Simulation summary

compound	symmetry	theory	result
GeNb3P6O24	R3	r²SCAN	occupation n_3p per P atom 1.0; occupied P 3p band center relative to the valence band maximum -8.68 eV; occupation n_2p per O atom 4.8; occupied O 2p band center relative to the valence band maximum -6.24 eV
IrPd2Zn4	I4/mmm	r²SCAN	occupation n_5d per Ir atom 8.6; occupied Ir 5d band centre relative to E_F -2.58 eV; occupation n_4d per Pd atom 9.6; occupied Pd 4d band centre relative to E_F -3.36 eV; occupation n_3d per Zn atom 10; occupied Zn 3d band centre relative to E_F -7.30 eV
AlZnCuMg3Y3	P-6	r²SCAN	occupation n_3p per Al atom 2.9; occupied Al 3p band centre relative to E_F -1.56 eV
CrAsS	Pca21	r²SCAN	occupation n_3p per S atom 4.6; occupied S 3p band center relative to the valence band maximum -3.74 eV
Na2FeSnP3O12	C2	r²SCAN+U	occupation n_3p per P atom 1.0; occupied P 3p band center relative to the valence band maximum -5.11 eV; occupation n_2p per O atom 5.1; occupied O 2p band center relative to the valence band maximum -2.83 eV
RhPdNiS4	Imma	r²SCAN	occupation n_3d per Ni atom 8.5; occupied Ni 3d band centre relative to E_F -2.79 eV; occupation n_4d per Pd atom 8.9; occupied Pd 4d band centre relative to E_F -3.04 eV; occupation n_4d per Rh atom 7.8; occupied Rh 4d band centre relative to E_F -3.04 eV
Ba2SnBi4	I4/mmm	r²SCAN+rVV10	occupation n_6s per Bi atom 1.9; occupied Bi 6s band centre relative to E_F -10.57 eV; occupation n_6p per Bi atom 3.6; occupied Bi 6p band centre relative to E_F -2.09 eV
Ru2GeAs	Pmc21	r²SCAN	occupation n_4d per Ru atom 7.4; occupied Ru 4d band centre relative to E_F -2.55 eV; occupation n_4s per Ge atom 1.3; occupied Ge 4s band centre relative to E_F -9.16 eV; occupation n_4p per Ge atom 2.6; occupied Ge 4p band centre relative to E_F -3.88 eV
La7SbSe5	Cmcm	r²SCAN+rVV10	occupation n_5p per Sb atom 3.6; occupied Sb 5p band centre relative to E_F -2.60 eV; occupation n_4p per Se atom 4.4; occupied Se 4p band centre relative to E_F -4.38 eV
ZrTiAuN	Cmcm	r²SCAN	occupation n_4d per Zr atom 2.9; occupied Zr 4d band centre relative to E_F -2.86 eV; occupation n_3d per Ti atom 2.7; occupied Ti 3d band centre relative to E_F -2.67 eV; occupation n_5d per Au atom 9.5; occupied Au 5d band centre relative to E_F -5.13 eV
Ir4RhLa2Ge3	P-4m2	r²SCAN	occupation n_5d per Ir atom 8.0; occupied Ir 5d band centre relative to E_F -3.04 eV; occupation n_4s per Ge atom 1.4; occupied Ge 4s band centre relative to E_F -9.49 eV; occupation n_4p per Ge atom 2.8; occupied Ge 4p band centre relative to E_F -4.06 eV
Zr4InN3	P63/mmc	r²SCAN	occupation n_5s per In atom 1.1; occupied In 5s band centre relative to E_F -5.68 eV; occupation n_5p per In atom 2.2; occupied In 5p band centre relative to E_F -2.79 eV; occupation n_4d per Zr atom 2.6; occupied Zr 4d band centre relative to E_F -3.45 eV
Ba2InGa2Sb4	C2/m	r²SCAN+rVV10	occupation n_5p per Ba atom 6.0; occupied Ba 5p band centre relative to E_F -14.19 eV; occupation n_5s per In atom 1.5; occupied In 5s band centre relative to E_F -4.47 eV; occupation n_5p per In atom 1.7; occupation n_4s per Ga atom 1.3
SnAuCaSr	F-43m	r²SCAN	occupation n_5d per Au atom 9.9; occupied Au 5d band centre relative to E_F -3.96 eV; occupation n_5s per Sn atom 1.7; occupied Sn 5s band centre relative to E_F -6.83 eV; occupation n_5p per Sn atom 4.0; occupied Sn 5p band centre relative to E_F -1.19 eV
Ga3ZnLa2	Fmmm	r²SCAN	occupation n_4s per Ga atom 1.1; occupied Ga 4s band centre relative to E_F -6.31 eV; occupation n_4p per Ga atom 2.4; occupied Ga 4p band centre relative to E_F -1.94 eV
Co9Nb2Hf	R-3m	r²SCAN	occupation n_5d per Hf atom 3.1; occupied Hf 5d band centre relative to E_F -2.86 eV; occupation n_4d per Nb atom 4.4; occupied Nb 4d band centre relative to E_F -2.44 eV; occupation n_3d per Co atom 7.7; occupied Co 3d band centre relative to E_F -2.81 eV
Ga6Ta10C	P-31m	r²SCAN	occupation n_2p per C atom 3.3; occupied C 2p band centre relative to E_F -4.37 eV
C5H10Cl4N3O2P3	P-1	r²SCAN+rVV10	occupation n_2p per C atom 3.1; occupied C 2p band center relative to the valence band maximum -3.85 eV; occupation n_1s per H atom 0.8; occupied H 1s band center relative to the valence band maximum -4.72 eV; occupation n_3p per P atom 1.5; occupied P 3p band center relative to the valence band maximum -5.80 eV
PaScBa2S6	P21/c	r²SCAN+rVV10	occupation n_5p per Ba atom 6.0; occupied Ba 5p band center relative to the valence band maximum -11.86 eV; occupation n_3d per Sc atom 1.6; occupation n_6d per Pa atom 2.9; occupation n_5f per Pa atom 1.7; occupied Pa 5f band center relative to the valence band maximum -1.14 eV
C8H16Cu4I4S4	P4/n	r²SCAN+rVV10	occupation n_5p per I atom 5.5; occupied I 5p band center relative to the valence band maximum -2.34 eV
C15H20O4S	P-1	r²SCAN+rVV10	occupation n_2p per C atom 2.9; occupied C 2p band center relative to the valence band maximum -4.42 eV; occupation n_1s per H atom 0.7; occupied H 1s band center relative to the valence band maximum -5.21 eV; occupation n_2p per O atom 4.8; occupied O 2p band center relative to the valence band maximum -3.60 eV
BaSrMgP2	Cmc21	r²SCAN+rVV10	occupation n_5p per Ba atom 6.0; occupied Ba 5p band center relative to the valence band maximum -12.85 eV; occupation n_3p per P atom 5.0; occupied P 3p band center relative to the valence band maximum -1.29 eV
Zn3Ag	Imm2	r²SCAN	occupation n_4d per Ag atom 9.9; occupied Ag 4d band centre relative to E_F -5.57 eV; occupation n_3d per Zn atom 10; occupied Zn 3d band centre relative to E_F -7.86 eV
La4GeBiN	Cmcm	r²SCAN+rVV10	occupation n_2p per N atom 3.8; occupied N 2p band centre relative to E_F -3.33 eV
Rb6OBr4	R-3c	r²SCAN+rVV10	occupation n_4p per Rb atom 6.0; occupied Rb 4p band center relative to the valence band maximum -11.26 eV; occupation n_2p per O atom 5.5; occupied O 2p band center relative to the valence band maximum -0.06 eV; occupation n_4p per Br atom 5.8; occupied Br 4p band center relative to the valence band maximum -3.29 eV
C4H4BrCuO4PS	P21/c	r²SCAN+rVV10	occupation n_3d per Cu atom 9.2; occupied Cu 3d band center relative to the valence band maximum -1.88 eV; occupation n_1s per H atom 0.5; occupied H 1s band center relative to the valence band maximum -7.01 eV; occupation n_2p per C atom 2.8; occupied C 2p band center relative to the valence band maximum -4.41 eV
CdMg3Po4	P-43m	r²SCAN+rVV10	occupation n_4d per Cd atom 10; occupied Cd 4d band center relative to the valence band maximum -8.09 eV; occupation n_6p per Po atom 5.2; occupied Po 6p band center relative to the valence band maximum -1.56 eV
Ga3Ag3La	P21/m	r²SCAN	occupation n_5d per La atom 2.2; occupied La 5d band centre relative to E_F -2.30 eV; occupation n_4f per La atom 0.2; occupied La 4f band centre relative to E_F -1.71 eV; occupation n_4d per Ag atom 9.7; occupied Ag 4d band centre relative to E_F -5.17 eV
Rh2NbYSb2	Pmn21	r²SCAN	occupation n_4d per Y atom 2.2; occupied Y 4d band center relative to the valence band maximum -2.30 eV; occupation n_4d per Nb atom 4.1; occupied Nb 4d band center relative to the valence band maximum -2.48 eV; occupation n_4d per Rh atom 8.4; occupied Rh 4d band center relative to the valence band maximum -2.82 eV
Mo3Nb6Ta	P21/m	r²SCAN	occupation n_5d per Ta atom 3.9; occupied Ta 5d band centre relative to E_F -1.76 eV; occupation n_4d per Nb atom 4.2; occupied Nb 4d band centre relative to E_F -1.88 eV; occupation n_4d per Mo atom 5.3; occupied Mo 4d band centre relative to E_F -1.93 eV
LiKS	P4/nmm	r²SCAN	occupation n_3p per K atom 6.0; occupied K 3p band center relative to the valence band maximum -13.27 eV; occupation n_3p per S atom 5.4; occupied S 3p band center relative to the valence band maximum -0.96 eV
SnCu5Sc12	Immm	r²SCAN	occupation n_3d per Sc atom 1.9; occupied Sc 3d band centre relative to E_F -1.34 eV; occupation n_3d per Cu atom 9.6; occupied Cu 3d band centre relative to E_F -3.63 eV; occupation n_5s per Sn atom 1.4; occupied Sn 5s band centre relative to E_F -7.97 eV